Computed values

When RbAlH2 [Cmcm] is calculated with r2SCAN, the calculated band gap is 1.29 eV. When C6FTl [P3m1] is calculated with HSE06, the calculated band gap is 0.21 eV. When intermetallic CoNiPt2 [P4/mmm] is calculated with r2SCAN, the calculated band gap is 0.00 eV. We ran GW (G0W0@r²SCAN) on SiO2 [I4/m] (start: r²SCAN) and found that its calculated band gap is 9.75 eV. In experiments on SiO2 (α-quartz, P3121), the band gap is 8.9 eV. When LaBe2H7 [R-3] is calculated with HSE06, the calculated band gap is 4.01 eV. When Pd2SeS4 [Cmcm] is calculated with HSE06, the calculated band gap is 0.54 eV. When nickel chromium sulfide (NiCr2S4) [I41/amd] is calculated with r²SCAN+rVV10, the calculated band gap is 0.00 eV. When FHLa2O3 [P1] is calculated with r²SCAN+rVV10, the calculated band gap is 4.79 eV. We ran PBEsol on C2CaLiN [C2/m] and found that its calculated band gap is 1.96 eV. We ran HSE06 on rubidium cobalt trichloride (RbCoCl3) [Pm-3m] and found that its calculated band gap is 3.38 eV. We ran HSE06 on AlLiO6Si2 [I-4] and found that its calculated band gap is 7.42 eV. We ran HSE06 on hafnium(IV) oxide (HfO2) [Pnma] and found that its calculated band gap is 5.48 eV. As measured, HfO2 (phase not stated) has a band gap of 6.0 eV. When potassium lithium molybdate (KLiMoO4) [P213] is calculated with r2SCAN, the calculated band gap is 5.02 eV. We ran GW (G0W0@r²SCAN) on cristobalite-type BPO4 [I-4] (start: r²SCAN) and found that its calculated band gap is 11.25 eV. We ran HSEsol on yttrium copper selenide (YCuSe2) [P21/c] and found that its calculated band gap is 1.80 eV. When potassium copper hafnium selenide (K2Cu2HfSe4) [C2/m] is calculated with HSE06, the calculated band gap is 0.66 eV. When BeF4H2 [I-42d] is calculated with PBE, the calculated band gap is 7.91 eV. We ran HSE06 on LiN2P [I-42d] and found that its calculated band gap is 5.13 eV. We ran r²SCAN+rVV10 on Zr2SBr2 [R-3m] and found that its calculated band gap is 0.00 eV. We ran r2SCAN on intermetallic Mg2Ir5Pt5Zn8 [P4/mmm] and found that its calculated band gap is 0.00 eV. When intermetallic Sc3Os2Al [P4/mmm] is calculated with r2SCAN, the calculated band gap is 0.00 eV. We ran HSE06 on AsLi5Se4 [P21/m] and found that its calculated band gap is 0.74 eV. We ran HSE06 on thallium arsenic selenide (Tl3AsSe3) [R3m] and found that its calculated band gap is 1.02 eV. In experiments on it, the band gap is 1.3 eV. When Cl2In2O5Ra3 [I4/mmm] is calculated with HSE06, the calculated band gap is 2.51 eV. We ran HSE06 on WB2PS3 [P-3m1] and found that its calculated band gap is 0.96 eV. When chromium hafnium fluoride (CrHfF6) [I4/mmm] is calculated with r²SCAN+U, the calculated band gap is 2.07 eV. We ran HSE06 on K2C2O5 [P1] and found that its calculated band gap is 6.91 eV. We ran GW (G0W0@r²SCAN) on strontium calcium tin sulfide (SrCa2SnS4) [Pmn21] (start: r²SCAN) and found that its calculated band gap is 1.39 eV. We ran HSE06 on Cs2S6Sb2Ti [P-3] and found that its calculated band gap is 1.84 eV. We ran HSE06 on AgPS3 [C2/m] and found that its calculated band gap is 1.99 eV. We ran r²SCAN+rVV10 on CSb2Ta2 [P-3m1] (NM calculation) and found that its calculated band gap is 0.00 eV. We ran r2SCAN on KBS2O8 [C2] and found that its calculated band gap is 6.64 eV.